Formula, Space group, Method, Surface energy by the RPA [J/m²]
rock salt ScN, -, "RPA on RPBE's orbitals, for r²SCAN+rVV10's lowest face", 1.54
Pd3Al2, I4/mmm, "RPA on RPBE's orbitals, for r²SCAN's lowest face", 1.67
antifluorite Na2O, -, "RPA on RPBE's orbitals, for r²SCAN's lowest face", 0.41
Sc2CO, "R-3m, no. 166", "RPA on RPBE's orbitals, for r²SCAN's lowest face", 1.41
Sc3AlB, Pm-3m, "RPA on RPBE's orbitals, for r²SCAN's lowest face", 1.31
ThSi2, "P6/mmm, no. 191", "RPA on RPBE's orbitals, for r²SCAN's lowest face", 1.11
L12 ScAl3, -, "RPA on RPBE's orbitals, for r²SCAN+rVV10's lowest face", 1.40
rock salt HfN, "Fm-3m, no. 225", "RPA on RPBE's orbitals, for r²SCAN+rVV10's lowest face", 1.94